First-principles data

Within hybrid DFT (HSE06), CsTlCu2Br3Cl (P1) (remark: doubtful: it relaxed to a cell whose proportions differ from the given one's by over 8%) is found to have a heat of formation of -1.0 eV per atom. Within r2SCAN-L, Ba3Fe2PbS9 (P-3m1) (remark: doubtful: it includes the strain energy of another functional's geometry) is found to have a heat of formation of -1.0 eV per atom.